Simulation summary

According to MS-PBEl, Mo2Cu3 in P4/nmm (constrained to the Ta2Cu3 lattice) has a N(E) within ~0.2 eV of EF of 0.657 states/eV per atom.
At the r2SCAN level, A15 Nb3Sn in Pm-3n (+3% biaxial strain in the (001) plane, other dimensions held) shows a N(E) within ~0.2 eV of EF of 1.230 states/eV per atom and a mean biaxial stress (tension positive) of 9.579 GPa.
At the r2SCAN level, Zr2NiBiP in P6_3/mmc shows a N(E) within ~0.2 eV of EF of 0.771 states/eV per atom.
According to WC, TiPt2Al in P4/mmm (under biaxial strain of -2% in the (001) plane) has a N(E) within ~0.2 eV of EF of 0.565 states/eV per atom and an average electron speed at the Fermi level of 4.136 10⁵ m/s.
According to LDA, Ni4Zn3 in I4/mmm has a N(E) within ~0.2 eV of EF of 0.847 states/eV per atom.
At the LDA level, Mo3Au in Pm-3n shows a N(E) within ~0.2 eV of EF of 0.719 states/eV per atom.
At the HSEsol level, SrScIr2Ga2 in P-3m1 shows a N(E) within ~0.2 eV of EF of 0.243 states/eV per atom, a shear modulus (VRH average) of 48.71 GPa, a VRH Young's modulus of 123.8 GPa, a single-crystal elastic constant C11 of 210.0 GPa, a single-crystal elastic constant C12 of 93.06 GPa and a single-crystal elastic constant C13 of 36.92 GPa.
According to HSE06, Pb2SnZnSe4 in P4/mmm (constrained to the Pb2SnZnS4 lattice) has a N(E) within ~0.2 eV of EF of 0.035 states/eV per atom.
At the rSCAN level, NiAl2 in C2/m (under biaxial strain of -1.5% in the (100) plane) shows a N(E) within ~0.2 eV of EF of 0.399 states/eV per atom.
At the SOGGA level, Au5Ag4Sb in P3m1 (at 8 GPa) shows a N(E) within ~0.2 eV of EF of 0.265 states/eV per atom.
At the PBEsol level, BiP in R-3m (at p = 0.5 GPa) shows a N(E) within ~0.2 eV of EF of 0.117 states/eV per atom and a relative enthalpy ΔH vs. the C2/m polymorph of 59.66 meV/atom.
At the PBEsol level, CoGe2 in P4_2/mnm (under biaxial strain of +1% in the (001) plane) shows a N(E) within ~0.2 eV of EF of 0.531 states/eV per atom, an energy relative to the unstrained structure of 2.055 meV/atom and a mean biaxial stress (tension positive) of 2.007 GPa.
According to r2SCAN, GaB3N3P in Amm2 has a N(E) within ~0.2 eV of EF of 0.315 states/eV per atom.
According to TM, TiNi2Al5 in Cm has a N(E) within ~0.2 eV of EF of 0.450 states/eV per atom.
At the r2SCAN level, CdGa2 in I4/mmm shows a N(E) within ~0.2 eV of EF of 0.346 states/eV per atom and an average electron speed at the Fermi level of 13.29 10⁵ m/s.
According to HSE06, Ag9Cu in P4/m has a N(E) within ~0.2 eV of EF of 0.243 states/eV per atom.